Computed values

Task: estimate the GGA-PBEsol result for CsCl-type ruthenium monosilicide (biaxially strained by -1.5% in the (110) plane).
Answer: N(E) within ~0.2 eV of E<sub>F</sub> 0.109 states/eV per atom, strain energy per atom 8.402 meV per atom and average in-plane stress (σ<sub>xx</sub> + σ<sub>yy</sub>)/2 (tensile > 0) -7.410 GPa

Task: estimate the GGA-PBEsol result for Pb3Hg2Te5 [C2/m] (+1.2% biaxial strain in the (100) plane).
Answer: N(E) within ~0.2 eV of E<sub>F</sub> 0.311 states/eV per atom, strain energy per atom 1.464 meV per atom and average in-plane stress (σ<sub>xx</sub> + σ<sub>yy</sub>)/2 (tensile > 0) 0.640 GPa

Q: What does r²SCAN give for NiSiV [F-43m]?
A: The N(E) within ~0.2 eV of E<sub>F</sub> is 1.111 states/eV per atom, the spin polarization ratio near the Fermi energy is 96.13 % and the largest local spin magnetic moment μ<sub>spin</sub> is 0.954 μB.

Q: What does r²SCAN give for TaNbCN [P3m1] (+2.4% uniaxial strain along [0001], other dimensions held)?
A: The N(E) within ~0.2 eV of E<sub>F</sub> is 0.527 states/eV per atom, the mean Fermi speed is 3.709 10⁵ m/s, the strain energy per atom is 15.62 meV per atom and the longitudinal stress in uniaxial tension (+) or compression (−) is 18.28 GPa.

Q: What does LDA give for Fe<sub>2</sub>LaP<sub>2</sub> [I4/mmm]?
A: The N(E) within ~0.2 eV of E<sub>F</sub> is 0.736 states/eV per atom.

Task: estimate the GGA-PBEsol result for AlCu<sub>2</sub>Sn [P-6m2] (at the lattice parameters of Au<sub>2</sub>AlSn) (remark: doubtful).
Answer: N(E) within ~0.2 eV of E<sub>F</sub> 0.344 states/eV per atom

Task: estimate the GGA-PBEsol result for ZrNbTa2Si4 [Pmmm].
Answer: N(E) within ~0.2 eV of E<sub>F</sub> 0.456 states/eV per atom

Q: What does GGA-PBEsol give for C<sub>6</sub>CaLaNi<sub>2</sub> [Fm-3m]?
A: The N(E) within ~0.2 eV of E<sub>F</sub> is 0.877 states/eV per atom.